Formula; Space group; System; Theory; Workfunction [eV]
SrCu₂Ga(11-20) slab; R-3m, #166; 6.4 Å thick film; revPBE+D3(BJ); 3.3